Within one-shot HSE06 on r2SCAN+rVV10 orbitals and geometries, a free-standing (201) film of 7 cation layers cut from antipolar orthorhombic (Pbca) ZrO2 (indexed on a 10.1 × 5.3 × 5.1 Å cell, bare) (remark: not checked against measurements; the k-mesh can miss a band edge) is found to have an electron affinity measured from the bulk E_C to the mean of the two surface vacuum levels of 1.53 eV.

Within r2SCAN+rVV10, a vacuum-separated Hf0.5Zr0.5O2 (100) slab containing 6 cation planes and constructed from the nonpolar orthorhombic structure (space group Pbcn) (indexed on a 4.9 × 5.7 × 5.2 Å cell, Hf and Zr in alternate planes, with 2 H2O taken up on each face per 30 Å² cell) (remark: not checked against measurements; sensitive to the arrangement of H; the k-mesh can miss a band edge) is found to have an electron affinity measured from the bulk E_C to the mean of the two surface vacuum levels of 2.32 eV.